1. threefold-coordinated Si atom bonded to two O and one Si near the interface of SiO2 on Si0.75Ge0.25(110) strained to the in-plane lattice constant of Si, a-SiO2 side of interface 1, d = 1.4 Å: r²SCAN (remark: one site in one model; one charge is only metastable; the same calculation in HSE06 missed its lab check) defect transition level (0/-1) above EV of Si0.75Ge0.25 0.96 eV